{"formula": "Bi1 O3 Sr1", "sg": "#14", "case": "+1.5% isotropic strain within the (010) plane", "xc": "DFT-PBEsol", "onset of strong absorption (10 per μm) [eV]": 1.071, "reflectance at 589 nm [%]": 14.78, "refractive index at 589 nm": 2.196, "extinction coefficient at 589 nm": 0.305, "refractive index at 193 nm": 1.686, "extinction coefficient at 193 nm": 1.452}
{"formula": "Ba2 O1 Te1", "sg": "#129", "case": "-2% isotropic strain within the (001) plane", "xc": "DFT (r2SCAN)", "onset of strong absorption (10 per μm) [eV]": 3.242, "reflectance at 589 nm [%]": 17.91, "refractive index at 589 nm": 2.467, "extinction coefficient at 589 nm": 0.002, "refractive index at 193 nm": 2.026, "extinction coefficient at 193 nm": 1.667}